[RPA@r2SCAN] MgHfN2 in I-42d: formation energy = -1.37 eV/atom
[HSE06] ReFeB2 in Amm2, on the lattice of MnFeB2: magnetic moment per atom = 0.69 μ_B/atom
[LDA] TiCo4Ga in F-43m, same cell size and shape as LuCo4Ga: average DOS within approximately ±0.2 eV of the Fermi level = 1.421 states/eV per atom, DOS spin polarization near EF = -36.77 %, maximum atom-resolved spin moment = 0.416 Bohr magnetons
[rVV10] P2S3 in Pnma: electron effective mass = 0.36 m0